r2SCAN+rVV10 gives atomic silicon (one atom) on freestanding 1L 1H-WS<sub>2</sub> with one vacancy in the top S sublayer (binding site reached on arrival from beneath) a height above the sheet's mid-plane of -2.83 Å, a Bader charge of Si of 1.26 e, a magnetic moment in the PAW sphere of Si of 0.00 μB, a shortest distance from the guest Si to the sheet's S of 2.29 Å, a shortest distance from the guest Si to the sheet's W of 2.83 Å and a largest displacement of an atom of the sheet of 0.17 Å.

harmonic transition-state theory on RPBE//rev-vdW-DF2 predicts that the elementary step RuOF₄* → RuF₄* + O* on O-covered Ru(0001) with 9.8 preadsorbed O atoms per nm² (simulation cell of 1.02 nm² in the surface plane) (remark: may be too fast, as any rise to the separated fragments isn't counted) has a log10 of the reaction probability per collision from the gas (300 °C, if the layer doesn't block it) of -10.7.

RPBE//rev-vdW-DF2 predicts that the reaction Cu(CF2C(O)CHC(CF3)O)(hfac)* → Cu(hfac)* + CF2C(O)CHC(CF3)O* on Al/Cu-terminated η2-CuAl(001) (axes b < c < a) (hfac: hexafluoroacetylacetonate) (remark: this method puts whole depositions too far uphill) has a reaction energy (each species adsorbed separately) of -1.02 eV.

HSE06 predicts that a regular Ge-Ge bond with added F near the interface of nitrided GeO2 on Ge(001) (1.1 Å into the Ge from interface 2) (remark: one site in one model; one charge is only metastable; this method missed its lab check) has a transition level above valence band of Ge (+1/0) of 0.78 eV.

r²SCAN gives the nearest metal to an H on metal at an O vacancy holding one H (charge -1; with two electrons trapped on metals) in a-InGaZnO<sub>4</sub> at a low density of 5.53 g/cm³ (remark: such values missed their lab check, which had only other elements; a learned potential made the glass; some sites may ionize in a larger cell; some sites aren't minima in HSE06; most sites are probably less stable than at charge +1) a size of the quadrupole coupling C_Q of ¹¹⁵In (mean over 4 sites where that is In) of 323 MHz, a size of the quadrupole coupling C_Q of ¹¹⁵In (lowest of 4 sites where that is In) of 214 MHz, a size of the quadrupole coupling C_Q of ¹¹⁵In (highest of 4 sites where that is In) of 594 MHz and a scatter (1σ) of the size of the quadrupole coupling C_Q of ¹¹⁵In (over 4 sites where that is In) of 181 MHz.

harmonic transition-state theory on rev-vdW-DF2 predicts that the reaction IrCp(CO)2* + O* → IrCp(CO)* + CO2* on Ir(100) (remark: this method missed its lab check on barriers; an adsorbate's ring lies on the surface, and has nearly left its metal; the saddle is only one stage's, and another may be higher; DFT didn't follow the whole path) has a log10 of the forward rate constant in s⁻¹ (200 °C, per site at unit coverages) of -7.1, a log10 of the forward rate constant in s⁻¹ (300 °C, per site at unit coverages) of -3.6, a log10 of the forward rate constant in s⁻¹ (400 °C, per site at unit coverages) of -1.1 and a log10 of the backward rate constant in s⁻¹ (300 °C, per site at unit coverages) of 1.3.

r²SCAN gives diffusion of Ag along the Ru(0001)–TiN(111) coincidence boundary, TiN being Ti-terminated (near-coincidence 16:13 cell, rotated through 13.9°, TiN layer under 0.3% and 0.3% in-plane strain) (remark: this method missed its lab check; an idealized interface) an energy of the substitutional Ag above the most stable state of Ag there of 0.00 eV and an energy of the pair of substitutional Ag and a vacancy on Ru sites above the most stable state of Ag there of 1.40 eV.

DD-RSH-CAM gives Mn at an interstitial site in B<sub>4</sub>C in Cm, No. 8 (remark: a lower state may be missing; this method missed its lab check on levels) a zero phonon line (electron capture at charge +2) of 2.12 eV, a relaxation energy (electron capture at charge +2) of 0.37 eV, a mean phonon energy (electron capture at charge +2) of 57 meV, a lower bound on the Huang Rhys factor (electron capture at charge +2) of 6.4, a classical barrier to nonradiative capture (electron capture at charge +2) of 2.10 eV and an emission peak if radiative (electron capture at charge +2) of 1.75 eV.

LAK on r2SCAN geometries predicts that a Zn atom (bonded to 5 O; 3.72 Å from the defect) at interstitial H (charge -1; as H on metal; nearest metals Zn at 1.6 Å, Zn at 1.8 Å, Zn at 2.2 Å, Zn at 3.3 Å and Zn at 3.3 Å) in amorphous In-Zn-O with In:Zn = 1:5 (remark: such values missed their lab check; a learned potential made the glass; usually not the lowest form at this charge; includes a lasting rearrangement of the glass) has a quadrupole coupling C_Q of ⁶⁷Zn of 10.1 MHz.

r2SCAN ΔSCF on r2SCAN+rVV10 geometries gives a surface Si atom (bonded to H and 2 Si, and to O of the adsorbate; 0.2 Å above the adsorbate-free surface's top heavy atom; one of 2 alike) beside reacted N2O (split into N2 (with no bond to the surface) and O (on Si)) on Si(110):H with a single H on every topmost Si atom (surface coverage 0.80 nm⁻²) (remark: other products may be lower) a core-level Si 2p3/2 binding energy (from the vacuum level of the adsorbate-free surface, calibrated to one measured line) of 104.92 eV, a core-level Si 2p3/2 binding-energy shift (relative to the substrate's own line) of 1.03 eV, an initial-state part of the Si 2p3/2 shift (relative to the substrate's own line) of 0.36 eV and a final-state (screening) part of the Si 2p3/2 shift (relative to the substrate's own line) of 0.67 eV.

PBEsol + Landauer transport predicts that the Σ9 (552)/(-1-12)[1-10] asymmetric tilt grain boundary in bcc Ta (remark: the same calculation in r2SCAN missed its lab check; may depend on the cell's size) has a specific resistance of 1.10 fΩ m², a mean electron reflection probability (incident from the (552) grain) of 65.8 %, a mean electron reflection probability (incident from the (-1-12) grain) of 66.2 % and a Landauer conductance per area of 0.6010 ×10¹⁵ S/m².

B3LYP-D4/C-PCM predicts that the 2nd intermediate in Si-Ge cleavage with OH⁻(aq) as the etching species and the SiH<sub>2</sub>(GeH<sub>3</sub>)-GeH<sub>3</sub> cluster standing in for SiGe (2 further explicit waters, etchant at 1 mol/L, associative path; at this point: with the bond broken and a new group on the center) has a Si-Ge distance (bond to the leaving group) of 4.103 Å, a Si-O distance (new bond) of 1.668 Å and an angle between the new bond and the bond to the leaving group of 50 degrees.

r2SCAN ΔSCF gives the complex formed by In-site Si and P-site O in InP (charge 0, atom: Si with 1 O at 1.62 Å and 3 P at 2.28 to 2.37 Å, part of the defect) (remark: such values missed their lab check; one k-point can split like atoms by about 0.3 eV; the frozen core may make Si's shifts 10 to 20% too large) a core-level Si 2p binding-energy shift (relative to Si on In's site at charge +1) of -0.24 eV, an initial-state part of the Si 2p shift (relative to Si on In's site at charge +1) of -0.53 eV and a final-state (screening) part of the Si 2p shift (relative to Si on In's site at charge +1) of 0.29 eV.

r2SCAN + Kubo-Greenwood on PBEsol geometries predicts that Pt randomly substituted for Ru in RuAl in Pm-3m, No. 221 (c = 2.8/100 per lattice site, or 6% relative to Ru sites only, static ions, directional average) has a residual resistivity of 3.9 μΩ cm and a residual resistivity per defect concentration of 1.4 μΩ cm per % of sites.

LAK + defect scattering theory gives Cl on Al's site near Al on Ru's site in Ru2Al3 in I4/mmm (remark: not checked against measurements) a residual resistivity in the dilute limit (averaged over directions) of 60.8 μΩ cm per at.%.

r2SCAN on r2SCAN+rVV10 geometries gives a surface Al atom (bonded to 3 O, and to Cl of the adsorbate; 0.5 Å below the adsorbate-free surface's top heavy atom) beside intact adsorbed AlCl3 on clean a-Al<sub>2</sub>O<sub>3</sub> slab (surface coverage 0.90 nm⁻²) (remark: one small patch, and a learned potential made the glass; partly dissociated, with a bond stretched by over 18%; a bond of the surface opens) a Bader charge of Al (ground state) of 2.46 e and a Bader charge of Al (with the core hole, counting its charge) of 2.85 e.

r²SCAN gives an O atom (bonded to 2 In and 2 Zn; 2.61 Å from the defect) at an O vacancy (charge +2; the missing O was bonded to 2 In and 1 Zn; nearest metals Zn at 2.3 Å, In at 2.3 Å, In at 2.5 Å, Zn at 3.0 Å and Zn at 3.1 Å) in amorphous In-Zn oxide (In:Zn = 5:1) (remark: such values missed their lab check; a learned potential made the glass) a quadrupole coupling C_Q of ¹⁷O of 1.45 MHz and a field-gradient asymmetry η of 0.44.

rev-vdW-DF2 predicts that the breakup of surface-bound C<sub>2</sub>H<sub>6</sub> into an adsorbed C<sub>2</sub>H<sub>5</sub> fragment and one hydrogen adatom on the scandium/silicon-terminated (010) face of ScSi (c the shortest axis, b the longest) (remark: not checked against measurements) has a reaction energy (each species adsorbed separately) of -0.09 eV.

binary-encounter-Bethe (BEB) theory on Hartree-Fock orbitals with an ωB97M-V threshold predicts that gaseous Co(C2Me2)(CO)2(NO) (name: (2-butyne)dicarbonyl(nitrosyl)cobalt) (remark: not checked against measurements; its ionization threshold is unsure; spin-contaminated) has an electron-impact ionization rate coefficient (Maxwellian electrons, kT = 2 eV) of 6.2e-16 m³/s, an electron-impact ionization rate coefficient (Maxwellian electrons, kT = 3 eV) of 3.7e-15 m³/s, an electron-impact ionization rate coefficient (Maxwellian electrons, kT = 5 eV) of 2.1e-14 m³/s and an electron-impact ionization rate coefficient (Maxwellian electrons, kT = 10 eV) of 1.1e-13 m³/s.

HSE06-D3(BJ)//r2SCAN+rVV10 predicts that the reaction O-H* + MoCl5 → O-MoCl4* + HCl (first ligand exchange) on hydroxylated monoclinic HfO2(-111), with 2.3 terminal OH and 2.3 bridging OH per nm² (1.31 nm² cell) (remark: r2SCAN+rVV10 missed its lab check on barriers; a higher saddle may lie on the way; a lower path may exist) has a transition-state energy (relative to the separated reactants) of -1.90 eV and a reverse barrier (from the adsorbed products) of 1.27 eV.

HSE06 gives Ca on Ga's site next to F on O's site in β-Ga2O3 in C2/m (charge +1, spin 1/2, on the O site with 3 Ga at a mean 1.91 Å and the Ga site with 6 O at a mean 2.00 Å, about C1 symmetry, nucleus: F with 2 Ga at 1.90 to 2.18 Å and 1 Ca at 2.24 Å, part of the defect, 3.58 Å from the atom with the most spin) (remark: in a test radical the isotropic part was over 25% off the all-electron value) a principal ¹⁹F hyperfine value (smallest in size) of -1.62 MHz, a principal ¹⁹F hyperfine value (middle in size) of -1.77 MHz, a principal ¹⁹F hyperfine value (largest in size) of 2.09 MHz and a core-polarization part of the isotropic ¹⁹F hyperfine coupling of 0.09 MHz.

r2SCAN+rVV10 predicts that Ru(EtCp)2 adsorbed on bare Si0.5Ge0.5(100), with buckled dimers (p(2×2)) (not dissociated, surface concentration 0.82E14 cm-2) (remark: this method missed its lab check; partly dissociated, with a bond stretched by over 18%; one random arrangement of the alloy) has an adsorption energy (negative if bound) of -1.79 eV.

r2SCAN+rVV10 gives P21/c-phase ZrO<sub>2</sub> with 6.25% of the cation sites taken by Y and 3.12% of the anion sites taken by Cl (unstressed, disorder represented by a single Zr<sub>30</sub>Y<sub>2</sub>O<sub>62</sub>Cl<sub>2</sub> quasirandom cell) an effective coordination number of Cl of 3.6 and a mean bond length of Cl of 2.610 Å.

optB88-vdW//rev-vdW-DF2 gives the reaction Ni(CH2CHCH2)(Cp)* → Ni(CH2CHCH2)* + (Cp)* on Ni/Si-terminated NiSi(111) precovered with 7.8 Ni per nm² (slab cell with a surface area of 1.16 nm²) (remark: the same calculation in rev-vdW-DF2 missed its lab check on clean surfaces' barriers; only an estimate, as no saddle converged) an energy of the transition state relative to the gas-phase reactant of -3.46 eV.